Computed values

## TiCoGa2 in Cmcm, orthorhombic, in the unit cell of ZrCoGa2
r2SCAN results
density of states N(E) averaged over approximately EF ± 0.2 eV: 0.570 states/eV per atom
G_VRH: 49.37 GPa
E_VRH: 126.4 GPa
ν (Hill average): 0.281
isotropic aggregate VP: 4.903 km s⁻¹
transverse wave speed cT in a polycrystalline solid: 2.708 km s⁻¹

## Fe2Cu3Ge in P63/mmc, hexagonal
SevenNet-0 (machine-learned potential) results
bulk modulus: 139 GPa